Simulation summary

At the r2SCAN level, trigonal PbNpIrO6 [P-31c] shows a volume of 15.1 Å³ per atom.

At the r2SCAN level, tetragonal Mg3Pt12Sn [P4/mmm] shows an interband contribution to ε2 at 3 eV of 13 and an interband contribution to ε2 at 5 eV of 6.3.

At the r2SCAN level, orthorhombic YbAl2Se4 [Cccm] shows a volume of 25.0 Å³ per atom.

At the r2SCAN+rVV10 shifted to the HSE06 gap level, rhombohedral thallium arsenic selenide (Tl3AsSe3) [R3m] shows a calculated energy difference ΔE (absorption onset minus band gap) of 0.29 eV, a direct optical absorption onset E_onset at 10 μm⁻¹ of 2.09 eV, a coefficient of direct absorption for 589 nm light of 10 per μm and an ideal solar cell efficiency for a 0.5 μm thick absorber with direct absorption only of 26.2 %.

At the r2SCAN level, hexagonal magnesium sulphide (MgS) [P63mc] shows an energy above the ground-state hull of 29 meV per atom, a cohesive energy of the solid of 3.98 eV/atom and a theoretical density of 2.06 g cm⁻³. As measured, MgS (Fm-3m) has a cohesive energy of 185 kcal/mol, or 4.01 eV per atom (six-coordinate structure) and a density of 2.68 g/cm³ (pycnometry).

At the r2SCAN+rVV10 level, Cd3PI2Br [Pm] shows a zz component of the P electric-field-gradient tensor in its principal axis system of 1.14 ×10²¹ V/m², an asymmetry parameter η of the P EFG tensor of 0.35, a zz component of the Br electric-field-gradient tensor in its principal axis system of -17.5 ×10²¹ V/m², an asymmetry parameter η of the Br EFG tensor of 0.11, an unsigned quadrupole coupling constant (QCC) of Br of 131 MHz and a maximum bromine nuclear quadrupole resonance (NQR) frequency of 65.6 MHz.

According to r2SCAN, Mn3Al [I4/mmm] has a Mn–Al nearest-neighbor distance of 2.64 angstrom and a minimum Mn–Mn interatomic distance of 2.64 angstrom.

According to r2SCAN, BaBi2Al4O12 [I4/m] has an in-plane electron effective mass m*ab of 0.58 mₑ and an effective mass of electrons along the crystallographic c axis of 0.53 mₑ.

According to r2SCAN, Hf3Pt2AuZn3 [P-62m] has a ΔHf of -0.77 eV/atom.

At the HSE06 level, ErPa4O10 [I4/m] (remark: 4f levels left out) shows a calculated energy gap of 0.28 eV.

According to r2SCAN, orthorhombic HoRu2SiC [Cmcm] has a ratio of absorption cross-section to particle volume for a small sphere suspended in water at wavelengths of 400 to 700 nm of 14 μm²/μm³ and a ratio of absorption cross-section to particle volume for a small sphere suspended in water at wavelengths of 700 to 1350 nm of 6.9 μm²/μm³.

At the r2SCAN level, LaFe5Al7 [Imm2] shows a ρλ product along the least favorable axis of 20.3 ×10⁻¹⁶ Ω m² and a charge-current spin polarization Pj of 33 %.

According to r2SCAN, triclinic CuZn2(PO4)2 [P-1] has a bulk modulus B0 of 97 GPa.

At the r2SCAN level, NiRhAl2 [P4/mmm] shows a zz component of the Ni electric-field-gradient tensor in its principal axis system of 1.09 ×10²¹ V/m², an asymmetry parameter η of the Ni EFG tensor of 0.00, an unsigned quadrupole coupling constant (QCC) of Ni of 4.27 MHz, a maximum nickel nuclear quadrupole resonance (NQR) frequency of 2.14 MHz, a zz component of the Rh electric-field-gradient tensor in its principal axis system of -1.40 ×10²¹ V/m² and an asymmetry parameter η of the Rh EFG tensor of 0.00.

At the r2SCAN level, monoclinic ordered RhGe0.75Si0.25 [Pm] shows a volume of 14.7 Å³ per atom.

According to r2SCAN, tetragonal Ca5AgGa4 [P4/mmm] has an interband contribution to ε2 at 0.5 eV of 52, an interband contribution to ε2 at 0.75 eV of 27, an interband contribution to ε2 at 1 eV of 17, an interband contribution to ε2 at 1.25 eV of 15, an interband contribution to ε2 at 1.5 eV of 18 and an interband contribution to ε2 at 2 eV of 8.6.

According to r2SCAN, tetragonal Ba2RhGa7 [P-4m2] has a ratio of absorption cross-section to particle volume for a small sphere suspended in water at wavelengths of 400 to 700 nm of 16 μm²/μm³ and a ratio of absorption cross-section to particle volume for a small sphere suspended in water at wavelengths of 700 to 1350 nm of 4.7 μm²/μm³.

At the r2SCAN level, triclinic Th3PuN6 [P-1] shows a Th 6d orbital occupancy per atom of 1.7, a barycentre of the filled part of the Th 6d band referenced to the valence band edge Ev of -2.66 eV, a Th 5f orbital occupancy per atom of 0.6, a barycentre of the filled part of the Th 5f band referenced to the valence band edge Ev of -1.75 eV, a Pu 6d orbital occupancy per atom of 1.8 and a barycentre of the filled part of the Pu 6d band referenced to the valence band edge Ev of -3.04 eV.

According to r2SCAN+rVV10, monoclinic C15H16O4 [P21] has an average volume of carbon atoms by Bader partitioning of 9.4 Å3, an average volume of hydrogen atoms by Bader partitioning of 6.5 Å3 and an average volume of oxygen atoms by Bader partitioning of 15.9 Å3.

At the r2SCAN level, YMgZn2 [Fm-3m] shows a real part of the dielectric constant at a wavelength of 633 nm of -0.23 and an imaginary part of the relative permittivity at 633 nm of 11.

At the r2SCAN level, AgZn2AlS4 [I-42m] shows an in-plane electron effective mass m*ab of 0.23 mₑ and an effective mass of electrons along the crystallographic c axis of 0.22 mₑ.

At the r2SCAN level, orthorhombic Y3Zn3In2 [Cmcm] shows a ħω_p of 2.89 eV, a Fermi-surface rms average of vF of 3.43 ×10⁵ m/s, a ρ0 × λ of 22.0 ×10⁻¹⁶ Ω m², a min. plasma freq. of 2.43 eV, a largest principal value of ωp of 3.34 eV and a ρλ product along the best axis of 16.6 ×10⁻¹⁶ Ω m².

According to r2SCAN+rVV10, triclinic C9H18N4O6 [P1] has a shear modulus G of 9.2 GPa, a Young's modulus E of 24.0 GPa, a Poisson's coefficient ν of 0.31, a theoretical density of 1.50 g cm⁻³, an incompressibility K of 17.8 GPa and a Ranganathan–Ostoja-Starzewski anisotropy index of 1.8.

At the r2SCAN level, tetragonal Pd5AgBi [P4/mmm] shows a zz component of the Ag electric-field-gradient tensor in its principal axis system of 0.13 ×10²¹ V/m², an asymmetry parameter η of the Ag EFG tensor of 0.00, a zz component of the Bi electric-field-gradient tensor in its principal axis system of -26.9 ×10²¹ V/m², an asymmetry parameter η of the Bi EFG tensor of 0.00, an unsigned quadrupole coupling constant (QCC) of Bi of 275 MHz and a maximum bismuth nuclear quadrupole resonance (NQR) frequency of 45.8 MHz.

According to r2SCAN, BaCa2LaCu [P4/mmm] has an interband contribution to ε2 at 3 eV of 4.5 and an interband contribution to ε2 at 5 eV of 3.3.

At the r2SCAN level, orthorhombic ordered Mg7Ga0.5Al0.5 [Amm2] shows a zz component of the Ga electric-field-gradient tensor in its principal axis system of 2.09 ×10²¹ V/m², an asymmetry parameter η of the Ga EFG tensor of 0.21, an unsigned quadrupole coupling constant (QCC) of Ga of 8.65 MHz, a maximum gallium nuclear quadrupole resonance (NQR) frequency of 4.36 MHz, a zz component of the Al electric-field-gradient tensor in its principal axis system of 1.17 ×10²¹ V/m² and an asymmetry parameter η of the Al EFG tensor of 0.23.

According to r2SCAN, orthorhombic Hf3NiRu2GaAl2 [Amm2] has a ratio of absorption cross-section to particle volume for a small sphere suspended in water at wavelengths of 400 to 700 nm of 12 μm²/μm³ and a ratio of absorption cross-section to particle volume for a small sphere suspended in water at wavelengths of 700 to 1350 nm of 4.1 μm²/μm³.

According to r2SCAN, tetragonal Y2VNi9 [P4/mmm] has a ρλ product along the least favorable axis of 37.6 ×10⁻¹⁶ Ω m².

At the r2SCAN level, Ta8Tc [I4/mmm] shows a volume of 17.6 Å³ per atom.

At the r2SCAN+U level, orthorhombic chromium(III) arsenate (CrAsO4) [Cmmm] shows a zz component of the Cr electric-field-gradient tensor in its principal axis system of 2.75 ×10²¹ V/m², an asymmetry parameter η of the Cr EFG tensor of 0.01, an unsigned quadrupole coupling constant (QCC) of Cr of 9.99 MHz, a maximum chromium nuclear quadrupole resonance (NQR) frequency of 5.00 MHz, a zz component of the As electric-field-gradient tensor in its principal axis system of -7.98 ×10²¹ V/m² and an asymmetry parameter η of the As EFG tensor of 0.46.

At the r2SCAN level, trigonal NaTlGeF6 [P312] shows a volume of 17.2 Å³ per atom.

According to r2SCAN, orthorhombic RuIr3Cu2B3 [Amm2] has an average volume of ruthenium atoms by Bader partitioning of 13.0 Å3, an average volume of iridium atoms by Bader partitioning of 15.6 Å3, an average volume of copper atoms by Bader partitioning of 10.9 Å3 and an average volume of boron atoms by Bader partitioning of 6.3 Å3.